DFT results

formula & symmetry & case & method & remark & result & lab value \\
\hline
Sn2CuIrRhZr2Li & No. 115 & - & r2SCAN+rVV10 & - & Λ at κ_cum/κL = 0.5 (r2SCAN phonon BTE, 300 K) 9.1 nm; proportion of heat-carrying phonon scattering due to four-phonon interactions in an r2SCAN BTE calculation at 300 K 24.7 % & - \\
HfTi2Nb6Mo & R-3m & (01-12) surface & r2SCAN & - & surface formation energy 2.13 J/m² & - \\
K2TeS2 & No. 36 & - & r2SCAN, static, by perturbation theory & - & powder average of the second-order non-linear coefficient d at zero frequency 190.03 pm/V; largest static nonlinear optical coefficient d for parallel polarisations 314.15 pm/V & - \\
ZnGa2GeP4 & I-42m & temperature: 300 & Boltzmann equation in PET-MAD, on a structure that the potential relaxed and DFT didn't & - & Tr(κL)/3 at 300 K (BTE, ML interatomic potential) 49.10 W m⁻¹ K⁻¹; κph at 300 K along the most thermally conductive direction, from the BTE using a machine learning potential (MLP) 49.71 W m⁻¹ K⁻¹; lattice thermal conductivity along the least conductive direction at 300 K (BTE, machine-learned potential) 47.89 W m⁻¹ K⁻¹; lattice thermal conductivity anisotropy ratio κ_max/κ_min at 300 K (BTE, machine-learned potential) 1.04; orientation-averaged phonon thermal conductivity at 300 K excluding phonon-isotope scattering (BTE with MLIP force constants) 53.21 W m⁻¹ K⁻¹; mode-averaged relative phonon linewidth ⟨Γ/ω⟩ (MLFF + BTE, 300 K) 0.70 % & - \\
Nb5SiAs2 & I4/mcm & - & r2SCAN & - & enthalpy of formation -0.69 eV atom⁻¹ & - \\
Ge3Ir2Te3 & No. 148 & temperature: 300, bands: hse06, carriers: holes, doping: 19 & strained cells' levels (r2SCAN, without spin-orbit coupling) & - & valence-band deformation potential 2.7 eV & - \\
Pt6TaHf2 & No. 63 & - & Meep, on r2SCAN & - & wire-grid polarisation extinction ratio for 365 nm light 56.4 dB; WGP transmission T (λ = 365 nm) 57 % & - \\
HfZr2Ta2O11 & C2 & - & HSE06 & - & theoretical direct band gap 5.02 eV & - \\
Ni4VO5 & I4/m & temperature: 300 & Boltzmann equation in the hybrid HSE06 & - & average phonon broadening relative to mode frequency at 300 K from the BTE with the HSE06 hybrid functional 1.75 %; proportion of lattice thermal conductivity due to interband phonon tunnelling at 300 K (Boltzmann transport, HSE06) 2.28 % & - \\
Na4C3N4(112) & No. 122 & - & r2SCAN & perhaps lowered by a distortion & surface formation energy 0.24 J/m² & - \\
Gd2ZrO5 & Cmcm & - & r2SCAN & - & net spin moment 0.00 μB per atom & - \\
Be2B2O5 & No. 9 & - & r2SCAN & - & net spin moment 0.00 μB per atom & - \\
SnZrCa2N4 & No. 166 & - & HSE06 with spin-orbit coupling where it matters, over all directions & - & electron band mass 0.51 m_0 & - \\
MnTe2 & P-3m1 & - & r2SCAN & - & average interband ε2 from 800 to 2500 nm 16.3; volume-normalized absorption cross-section of a small spherical particle in water, averaged over λ = 700–1350 nm 8.1 μm² per μm³; volume-normalized absorption cross-section of a small spherical particle in water, averaged over λ = 400–700 nm 21.5 μm² per μm³ & - \\
AlGaLa2O6(11-20) & No. 148 & - & r2SCAN & - & surface formation energy 1.32 J/m² & - \\
AlN & No. 220 & - & r2SCAN, for one domain at 0 K & - & absolute c-axis piezoelectric strain coefficient d33 0.0 pC/N & - \\
NiY5Se4 & No. 87 & - & r2SCAN & - & enthalpy of formation -1.71 eV atom⁻¹ & - \\
GaSiAs & No. 92 & - & r2SCANh & - & theoretical direct band gap 1.96 eV; ρ 4.26 g cm⁻³ & - \\
Mo2GeAs & No. 187 & - & r2SCAN & - & net spin moment 0.00 μB per atom & - \\
PdSi3P4 & I-42m & - & Meep, on r2SCAN with the gap of HSE06 & - & wire-grid polarisation extinction ratio for 365 nm light 52.5 dB; WGP transmission T (λ = 365 nm) 59 % & - \\
Hf4PbSr3Ge4O20 & No. 2 & - & r2SCAN & - & enthalpy of formation -2.88 eV atom⁻¹ & - \\
PtSiS(100) & No. 198 & - & r2SCAN+rVV10 & - & ionization potential 5.69 eV & - \\
Al3CaNOF12 & No. 160 & - & r2SCAN+rVV10 & - & modulus of rigidity (G) 33 GPa; elastic modulus (E) 80 GPa & - \\
VPrO4 & No. 88 & - & r2SCAN+U & - & ρ 5.39 g cm⁻³; decomposition energy ΔEd (compound minus competing phases) 16 meV atom⁻¹ & VPrO4 (I41/amd): density 4820 kg/m³ \\